First-principles data

Within DFT (PBEsol), As1 Cd1 Sb1 [#156] is found to have a density of states within about 0.2 eV of the Fermi level of 0.372 states/eV per atom, a shear modulus (Hill average) of 23.62 GPa, a Young's modulus (Hill average) of 61.93 GPa, an elastic constant C11 of 90.11 GPa, an elastic constant C12 of 29.27 GPa and an elastic constant C13 of 43.75 GPa.
Within DFT (PBEsol), Be2 S7 Zn5 [#160] (+3% (0001) biaxial strain, out-of-plane dimension fixed) is found to have a mean electron mass of 0.22 m_e.